{"compound": "an N vacancy near the interface of SiO2 on Si3N4", "system": "6.2 Å into the amorphous Si3N4 from interface 2, at a site bonded to 3 Si", "method": "HSE06", "remark": "one site in one model; a metastable level; the glass itself may hold the carrier; a nearby site is lower; a lower state of another sort isn't counted; this method missed its lab check", "transition level above valence band of amorphous Si3N4 (+2/+1) [eV]": 0.54, "transition level below conduction band of amorphous Si3N4 (+2/+1) [eV]": 3.91, "transition level above valence band of amorphous SiO2 (+2/+1) [eV]": 2.88, "transition level below conduction band of amorphous SiO2 (+2/+1) [eV]": 4.60}